Calculated properties

DFT (PBE) run on tetragonal Y2CoAl8 [P4/mmm], under an applied pressure of 15 GPa finished: lattice constant a = 4.034 Å, c-axis lattice parameter = 10.69 Å, density = 4.319 g/cm³, mean nearest-neighbour (NN) spacing = 2.637 Å, shortest Al–neighbor distance in the first coordination shell = 2.378 Å, longest Al–neighbour distance in the first coordination sphere = 2.880 Å
DFT (PBEsol) run on PbVN2 [R-3m], at 4 GPa finished: lattice constant a = 2.970 Å, c-axis lattice parameter = 19.15 Å, density = 9.743 g/cm³, mean nearest-neighbour (NN) spacing = 2.191 Å, shortest N–neighbor distance in the first coordination shell = 2.004 Å, longest N–neighbour distance in the first coordination sphere = 2.004 Å
DFT (PBE) run on orthorhombic NbW [Cmmm], under an applied pressure of 6 GPa finished: lattice constant a = 3.203 Å, cell parameter along the b axis = 4.518 Å, c-axis lattice parameter = 4.567 Å, density = 13.90 g/cm³, mean nearest-neighbour (NN) spacing = 2.769 Å, shortest Nb–neighbor distance in the first coordination shell = 2.769 Å
DFT (PBEsol) run on rhombohedral zinc germanium dinitride [R3m] finished: lattice constant a = 3.183 Å, c-axis lattice parameter = 15.76 Å, density = 5.981 g/cm³, mean nearest-neighbour (NN) spacing = 1.873 Å, longest N–neighbour distance in the first coordination sphere = 2.080 Å
DFT (PBEsol) run on orthorhombic ordered Mg0.5Zn0.5O [Pmc2_1], uniaxially strained by -0.8% along [100] finished: lattice constant a = 3.246 Å, cell parameter along the b axis = 5.631 Å, c-axis lattice parameter = 5.176 Å, density = 4.271 g/cm³, mean nearest-neighbour (NN) spacing = 1.966 Å, shortest O–neighbor distance in the first coordination shell = 1.960 Å
DFT (PBE) run on cubic RuCoAl2 [Fm-3m], uniaxially strained by -1.6% along [111] finished: lattice constant a = 5.853 Å, density = 7.089 g/cm³, mean nearest-neighbour (NN) spacing = 2.497 Å, shortest Ru–neighbor distance in the first coordination shell = 2.508 Å, longest Ru–neighbour distance in the first coordination sphere = 2.543 Å, average lateral strain = 0.376 %
DFT (PBEsol) run on W2MoO9 [Cmmm], -4.5% biaxial strain in the (001) plane finished: lattice constant a = 7.074 Å, cell parameter along the b axis = 12.22 Å, c-axis lattice parameter = 3.822 Å, density = 6.107 g/cm³, mean nearest-neighbour (NN) spacing = 1.859 Å, shortest W–neighbor distance in the first coordination shell = 1.849 Å
DFT (PBEsol) run on hexagonal Cr4ZnSiC2 [P-6m2], biaxially strained by +0.8% in the (0001) plane finished: lattice constant a = 2.845 Å, c-axis lattice parameter = 12.11 Å, density = 6.368 g/cm³, mean nearest-neighbour (NN) spacing = 2.099 Å, shortest C–neighbor distance in the first coordination shell = 1.925 Å, longest C–neighbour distance in the first coordination sphere = 1.978 Å
DFT (PBEsol) run on trigonal CdHgSeTe [P3m1] finished: lattice constant a = 4.460 Å, c-axis lattice parameter = 7.290 Å, density = 6.871 g/cm³, mean nearest-neighbour (NN) spacing = 2.683 Å
DFT (PBEsol) run on trigonal Ga3P2As [P3m1], biaxially strained by -0.8% in the (0001) plane finished: lattice constant a = 3.865 Å, c-axis lattice parameter = 9.578 Å, density = 4.636 g/cm³, mean nearest-neighbour (NN) spacing = 2.362 Å, shortest P–neighbor distance in the first coordination shell = 2.349 Å, longest P–neighbour distance in the first coordination sphere = 2.362 Å
DFT (PBEsol) run on rhombohedral TiTaC2 [R-3m], biaxially strained by -3% in the (0001) plane finished: lattice constant a = 3.004 Å, c-axis lattice parameter = 15.41 Å, density = 10.46 g/cm³, mean nearest-neighbour (NN) spacing = 2.149 Å, shortest Ti–neighbor distance in the first coordination shell = 2.139 Å, longest Ti–neighbour distance in the first coordination sphere = 2.139 Å
r2SCAN meta-GGA run on rhombohedral Ta4MoC5 [R-3m] finished: lattice constant a = 3.148 Å, c-axis lattice parameter = 38.46 Å, density = 13.28 g/cm³, mean nearest-neighbour (NN) spacing = 2.220 Å